First-principles data

crystal; space group; functional; result
Hf₃NbCN₃; Pm3̄m; PET-OMAD-S (machine-learned potential); "shear modulus (Hill average) 157.3 GPa; Young's modulus (Hill average) 393.4 GPa; elastic constant C11 571.4 GPa; elastic constant C12 108.6 GPa; elastic constant C44 121.0 GPa; Poisson's ratio (Hill average) 0.251"
CuHg2AlSe4; I-42m; GGA-PBEsol; "shear modulus (Hill average) 19.70 GPa; Young's modulus (Hill average) 53.32 GPa; elastic constant C11 75.69 GPa; elastic constant C12 51.37 GPa; elastic constant C13 53.35 GPa; elastic constant C33 77.99 GPa"